According to PBEsol on HSE06 geometries, the N-vacancy pair (NO–VLa) in A-type La2O3 (charge +1, spin 1/2, on the O site with 4 La at a mean 2.39 Å, about C1 symmetry, nucleus: La with 7 O at 2.35 to 2.68 Å and 1 N at 3.24 Å, 3.24 Å from the atom with the most spin) (remark: the isotropic part lacks core polarization) has an isotropic HFCC for lanthanum-139 of 1.28 MHz and an axial component T of the ¹³⁹La A-tensor (A∥ = a_iso + 2T) of 1.42 MHz.